We ran GGA-PBEsol on MnCo2Pd9 (P4/mmm) and found that its bulk elastic modulus is 197 GPa.
We ran PET-OMat-S (machine-learned potential) on Cu3Al2Co2 (I4mm) and found that its formation energy is -0.17 eV per atom.